Computed values

## AlN(10-10), with one OH on each top Al and one H on each top N, after adsorbing 6.5 HCl per nm², removal of one surface atom as AlCl3(g), surface unit cell of 0.93 nm²
r2SCAN+rVV10 results
remark: not checked against measurements; a rebuilt layer, which a real surface needn't reach; an upper bound; the starting surface has a lower form
removal energy at the easiest site found, with any ligands taken from the surface: 5.33 eV

## aluminum (110) surface, bare before adsorption, with 4.4 × 10¹⁴ I atoms/cm² adsorbed, removal of one surface atom as Al(g), surface unit cell of 0.90 nm²
RPBE//r2SCAN+rVV10 results
remark: not checked against measurements; an upper bound
removal energy at the easiest site found, with any ligands taken from the surface: 3.35 eV

## initially unpassivated, dimerized silicon (100) in the buckled p(2×2) structure, after adsorbing 8.5 fluorine atoms per nm², removal of one surface atom as SiF4(g), surface unit cell of 1.18 nm²
RPBE//r2SCAN+rVV10 results
remark: not checked against measurements; a rebuilt layer, which a real surface needn't reach; an upper bound
removal energy at the easiest site found, with any ligands taken from the surface: 2.33 eV

## restructured a-Al2O3 with F after substituting 2 F for each of 1.8 O atoms per nm², removal of one surface atom as AlF3(g), surface unit cell of 1.11 nm²
rev-vdW-DF2//r2SCAN+rVV10 results
remark: not checked against measurements; a rebuilt layer, which a real surface needn't reach; an upper bound; one patch of a glass that a learned potential made
removal energy at the easiest site found, with any ligands taken from the surface: 2.77 eV

## initially bare m-ZrO2(-111) after adsorption of 6.8 HF/nm², removal of one surface atom as H2O(g), surface unit cell of 1.33 nm²
HSE06//r2SCAN+rVV10 results
remark: not checked against measurements; a rebuilt layer, which a real surface needn't reach; an upper bound
removal energy at the easiest site found, with any ligands taken from the surface: 1.19 eV

## copper (110) surface, bare before adsorption, with 1.4 × 10¹⁴ H atoms/cm² adsorbed, removal of one surface atom as CuH(g), surface unit cell of 0.72 nm²
rev-vdW-DF2//r2SCAN+rVV10 results
remark: not checked against measurements; an upper bound
removal energy at the easiest site found, with any ligands taken from the surface: 3.43 eV

## Si0.5Ge0.5(100)-(2×1), one H per dimer atom, with 4.9 H per nm² then replaced by Cl, removal of one surface atom as GeCl4(g), surface unit cell of 1.23 nm²
r2SCAN+rVV10 results
remark: not checked against measurements; an upper bound; one random arrangement of the alloy
removal energy at the easiest site found, with any ligands taken from the surface: 7.11 eV

## TiN(111), with a full layer of O in the places of the next N, after adsorbing 12.9 F per nm², removal of one surface atom as TiF4(g), surface unit cell of 0.93 nm²
r2SCAN+rVV10 results
remark: not checked against measurements; a rebuilt layer, which a real surface needn't reach; an upper bound
removal energy at the easiest site found, with any ligands taken from the surface: 2.34 eV

## hydroxyl-terminated m-HfO2 (-111), 2.3 terminal plus 2.3 bridging OH per nm², at a HF coverage of 1.5 per nm², removal of one surface atom as H2O(g), surface unit cell of 1.31 nm²
r2SCAN+rVV10 results
remark: not checked against measurements; an upper bound
removal energy at the easiest site found, with any ligands taken from the surface: 1.33 eV

## rearranged form of amorphous InGaZnO4 with OH, after adsorbing 5.2 HF per nm², removal of one surface atom as ZnF2(g), 1.16 nm² cell
HSE06//r2SCAN+rVV10 results
remark: not checked against measurements; a rebuilt layer, which a real surface needn't reach; an upper bound; one patch of a glass that a learned potential made
removal energy at the easiest site found, with any ligands taken from the surface: 2.93 eV

## β-Si3N4(0001) with 6.0 F and 6.0 NH per nm², after replacing 4.0 N per nm² by 3 F each, removal of one surface atom as SiF4(g), 1.50 nm² cell
RPBE//r2SCAN+rVV10 results
remark: not checked against measurements; a rebuilt layer, which a real surface needn't reach; an upper bound
removal energy at the easiest site found, with any ligands taken from the surface: 0.39 eV

## rearranged form of amorphous SiO2 with free OH, after adsorbing 4.1 HF per nm², removal of one surface atom as H2O(g), 1.45 nm² cell
RPBE//r2SCAN+rVV10 results
remark: not checked against measurements; a rebuilt layer, which a real surface needn't reach; an upper bound; one patch of a glass that a learned potential made
removal energy at the easiest site found, with any ligands taken from the surface: 0.45 eV

## tungsten (110) surface, bare before adsorption, with 28.3 × 10¹⁴ F atoms/cm² adsorbed, removal of one surface atom as WF5(g), surface unit cell of 0.85 nm²
rev-vdW-DF2//r2SCAN+rVV10 results
remark: not checked against measurements; a rebuilt layer, which a real surface needn't reach; an upper bound
removal energy at the easiest site found, with any ligands taken from the surface: 1.89 eV

## clean (110) surface of InP following HF adsorption to a coverage of 8.2 molecules/nm², removal of one surface atom as InF3(g), surface unit cell of 1.47 nm²
HSE06//r2SCAN+rVV10 results
remark: not checked against measurements; a rebuilt layer, which a real surface needn't reach; an upper bound
removal energy at the easiest site found, with any ligands taken from the surface: 3.03 eV

## initially unpassivated, dimerized germanium (100) in the buckled p(2×2) structure, after adsorbing 6.3 chlorine atoms per nm², removal of one surface atom as GeCl2(g), surface unit cell of 1.28 nm²
rev-vdW-DF2//r2SCAN+rVV10 results
remark: not checked against measurements; an upper bound
removal energy at the easiest site found, with any ligands taken from the surface: 2.63 eV